Simulation summary

| Crystal | System | Theory | Remark | Result |
|---|---|---|---|---|
| gas-phase protolysis RhCp(CO)2 + HCl → RhCl(CO)2 + CpH | - | CCSD(T)//ωB97X-D3(BJ) | the same calculation in ωB97M-V missed its lab check on transition metals' reaction enthalpies | reaction enthalpy ΔH$_r$ (298 K) 114.3 kJ/mol |
| reaction of MoOCl$_3$ with HI to form MoOCl$_2$I and HCl in the gas phase | - | r²SCAN-D4//ωB97X-D3(BJ) | the same calculation in ωB97M-V missed its lab check on transition metals' reaction enthalpies | reaction enthalpy ΔH$_r$ (298 K) -8.6 kJ/mol |
| gas-phase reaction Hf(CH3)2Cp2 + C6H5OH → Hf(OC6H5)(CH3)2Cp + CpH | second reactant: a molecular model of a phenolic hydroxyl; surface modeled: an oxidised carbon mask, or a resist | PW6B95-D3(BJ)//ωB97X-D3(BJ) | not checked against measurements | reaction enthalpy ΔH$_r$ (298 K) 16.3 kJ/mol |
| gas-phase reaction SeI2 + H2O → SeI(OH) + HI | - | CCSD(T)//PBE0-D3(BJ) | not checked against measurements | ΔrH(298 K) 99.7 kJ/mol |
| the gas-phase reaction SnH3(iPr) → SnH4 + propene | - | CCSD(T)//PBE0-D3(BJ) | not checked against measurements | ΔrH(298 K) 90.4 kJ/mol |
| vapor-phase conversion of TiF$_4$ and Al(C$_2$H$_5$)$_3$ into Ti(C$_2$H$_5$)F$_3$ and Al(C$_2$H$_5$)$_2$F by exchange of ligands | - | ωB97M-V//ωB97X-D3(BJ) | not checked against measurements | reaction enthalpy ΔH$_r$ (298 K) -25.2 kJ/mol; Gibbs free energy change for the reaction at 100 °C and 1 bar -37.6 kJ/mol; Gibbs free energy change for the reaction at 200 °C and 1 bar -41.0 kJ/mol; Gibbs free energy change for the reaction at 300 °C and 1 bar -44.5 kJ/mol; Gibbs free energy change for the reaction at 400 °C and 1 bar -47.9 kJ/mol |
| vapor-phase exchange reaction of NbI$_5$ with SiH$_3$N(CH$_3$)$_2$ yielding Nb(N(CH$_3$)$_2$)I4 and SiH$_3$I | - | ωB97M-V//ωB97X-D3(BJ) | not checked against measurements | reaction enthalpy ΔH$_r$ (298 K) -53.2 kJ/mol; Gibbs free energy change for the reaction at 100 °C and 1 bar -53.3 kJ/mol; Gibbs free energy change for the reaction at 200 °C and 1 bar -53.2 kJ/mol; Gibbs free energy change for the reaction at 300 °C and 1 bar -53.1 kJ/mol; Gibbs free energy change for the reaction at 400 °C and 1 bar -53.1 kJ/mol |
| vapor-phase conversion of MoF$_6$ and Al(C$_2$H$_5$)$_3$ into Mo(C$_2$H$_5$)F$_5$ and Al(C$_2$H$_5$)$_2$F by exchange of ligands | - | PBE0-D3(BJ)//ωB97X-D3(BJ) | not checked against measurements | reaction enthalpy ΔH$_r$ (298 K) -96.2 kJ/mol |
| gas-phase reaction P(iPr)3 → PH(iPr)2 + propene | - | r²SCAN-D4//PBE0-D3(BJ) | not checked against measurements | ΔrH(298 K) 88.4 kJ/mol |
| the gas-phase abstraction Ru(C2H5)Cp(CO)2 + OH → Ru(CH3CH)Cp(CO)2 + H2O | - | PW6B95-D3(BJ)//ωB97X-D3(BJ) | the same calculation in ωB97M-V missed its lab check on transition metals' reaction enthalpies | reaction enthalpy ΔH$_r$ (298 K) -87.1 kJ/mol |
| the gas-phase reaction Sn(OtBu)4 → Sn(OH)(OtBu)3 + Me2C=CH2 | - | r²SCAN-D4//PBE0-D3(BJ) | not checked against measurements | ΔrH(298 K) 69.8 kJ/mol |
| gas-phase ligand exchange Al(CH3CH(CH3)O)(CH3)2 + SiH2Cl2 → Al(CH3)2Cl + SiH2ClOCH(CH3)2 | - | PBE0-D3(BJ)//ωB97X-D3(BJ) | not checked against measurements | reaction enthalpy ΔH$_r$ (298 K) -44.0 kJ/mol |
| vapor-phase conversion of RhCl(PF3)2 and AlH3 into RhH(PF3)2 and AlH2Cl by exchange of ligands | - | r²SCAN-D4//ωB97X-D3(BJ) | not checked against measurements | reaction enthalpy ΔH$_r$ (298 K) -59.6 kJ/mol |
| gas-phase ligand exchange Ni(EtCp)2 + AlH3 → NiH(EtCp) + AlH2(EtCp) | - | ωB97M-V//ωB97X-D3(BJ) | not checked against measurements | reaction enthalpy ΔH$_r$ (298 K) 78.8 kJ/mol; Gibbs free energy change for the reaction at 100 °C and 1 bar 60.2 kJ/mol; Gibbs free energy change for the reaction at 200 °C and 1 bar 54.4 kJ/mol; Gibbs free energy change for the reaction at 300 °C and 1 bar 48.6 kJ/mol; Gibbs free energy change for the reaction at 400 °C and 1 bar 42.6 kJ/mol |
| the gas-phase oxidative addition Pt(CH3)2 + H2O → PtH(CH3)2(OH) | - | r²SCAN-D4//ωB97X-D3(BJ) | the same calculation in ωB97M-V missed its lab check on transition metals' reaction enthalpies | reaction enthalpy ΔH$_r$ (298 K) -14.2 kJ/mol |
| gas-phase protolysis MoO2Br2 + CH3CH(CH3)OH → MoO2(CH3CH(CH3)O)Br + HBr | - | r²SCAN-D4//ωB97X-D3(BJ) | the same calculation in ωB97M-V missed its lab check on transition metals' reaction enthalpies | reaction enthalpy ΔH$_r$ (298 K) -2.3 kJ/mol |
| gas-phase reaction La(iBu)3 → LaH(iBu)2 + Me2C=CH2 | - | CCSD(T)//PBE0-D3(BJ) | not checked against measurements | ΔrH(298 K) 107.8 kJ/mol |
| vapor-phase conversion of TaI$_5$ and Si$_2$H$_6$ into TaHI$_4$ and SiH$_3$SiH$_2$I by exchange of ligands | - | PBE0-D3(BJ)//ωB97X-D3(BJ) | not checked against measurements | reaction enthalpy ΔH$_r$ (298 K) 16.7 kJ/mol |
| abstraction GaF$_3$(g) + SiH$_3$(g) → GaF$_2$(g) + SiH$_3$F(g) | - | PW6B95-D3(BJ)//ωB97X-D3(BJ) | - | reaction enthalpy ΔH$_r$ (298 K) -121.1 kJ/mol |
| gas-phase reaction CHF3 → CHF2 + F | - | r²SCAN-D4//PBE0-D3(BJ) | not checked against measurements | heat of reaction, ΔH, at 298 K 513.7 kJ/mol |
| the gas-phase reaction Rh(allyl)(C2H4)2 + NH3 → Rh(NH2)(C2H4)2 + propene | - | CCSD(T)//PBE0-D3(BJ) | not checked against measurements | ΔrH(298 K) 110.7 kJ/mol |
| gas-phase reaction Al(iPr)3 + H2O → Al(iPr)2(OH) + C3H8 | - | PBE0-D3(BJ) | not checked against measurements | ΔrH(298 K) -153.6 kJ/mol; reaction entropy ΔS$_r$ (298 K, 1 bar) 13 J/(mol K) |
| gas-phase reaction ScCl3 → ScCl2 + Cl | - | PBE0-D3(BJ) | not checked against measurements | heat of reaction, ΔH, at 298 K 492.3 kJ/mol; reaction entropy ΔS at T = 298 K and p = 1 bar 135 J/(mol K) |
| the gas-phase reaction SiF3(NHEt) → SiF3(NH2) + C2H4 | - | CCSD(T)//PBE0-D3(BJ) | not checked against measurements | ΔrH(298 K) 61.7 kJ/mol |
| gas-phase reaction Al(CH3CH(CH2)CH3)2F → Al(CH3CH(CH2)CH3)(CH3CHCH2)F + CH3 | - | r²SCAN+rVV10//PBE0-D3(BJ) | not checked against measurements | heat of reaction, ΔH, at 298 K 287.7 kJ/mol |
| gas-phase reaction Al(iPr-amd)(C2H5)2 → AlH(iPr-amd)(C2H5) + C2H4 | iPr-amd: N,N'-diisopropylacetamidinate | RPBE//PBE0-D3(BJ) | the same calculation in ωB97M-V missed its lab check | heat of reaction, ΔH, at 298 K 89.9 kJ/mol |
| gas-phase addition of H$_2$O to MoO$_2$Cl$_2$ to form MoO(OH)$_2$Cl$_2$ | - | PW6B95-D3(BJ)//ωB97X-D3(BJ) | not checked against measurements | reaction enthalpy ΔH$_r$ (298 K) 3.7 kJ/mol |
| gas-phase reaction MoH2Cp2 + SiH3NHSiH3 → MoH(N(SiH3)2)Cp2 + H2 | second reactant: a molecular model of an imide bridge; surface modeled: silicon nitride | PW6B95-D3(BJ)//ωB97X-D3(BJ) | not checked against measurements | reaction enthalpy ΔH$_r$ (298 K) -1.6 kJ/mol |
| gas-phase reaction BiCl3 + H2O → BiCl2(OH) + HCl | - | ωB97M-V//PBE0-D3(BJ) | not checked against measurements | ΔrH(298 K) 55.0 kJ/mol; Δ$_r$G (298 K, 1 bar) 53 kJ/mol; Δ$_r$G (500 K, 1 bar) 51 kJ/mol; Δ$_r$G (700 K, 1 bar) 48 kJ/mol |
| gas-phase reaction InCp3 + H2O → InCp2(OH) + CpH | - | r²SCAN-D4//PBE0-D3(BJ) | not checked against measurements | ΔrH(298 K) 19.4 kJ/mol |
| the gas-phase reaction CH3C(CH2)NCH2 → CH2CNCH2 + CH3 | - | r²SCAN+rVV10//PBE0-D3(BJ) | not checked against measurements | heat of reaction, ΔH, at 298 K 317.6 kJ/mol |
| the gas-phase reaction Si(CH3)3(NHSi(CH3)3) + SiH(NH2)3 → SiH(CH3)3 + Si(CH3)3(NHSi(NH2)3) | second reactant: a molecular model of a hydride on nitride; surface modeled: silicon nitride | ωB97M-V//ωB97X-D3(BJ) | not checked against measurements | reaction enthalpy ΔH$_r$ (298 K) -15.5 kJ/mol; Gibbs free energy change for the reaction at 100 °C and 1 bar -11.5 kJ/mol; Gibbs free energy change for the reaction at 200 °C and 1 bar -10.4 kJ/mol; Gibbs free energy change for the reaction at 300 °C and 1 bar -9.2 kJ/mol; Gibbs free energy change for the reaction at 400 °C and 1 bar -8.1 kJ/mol |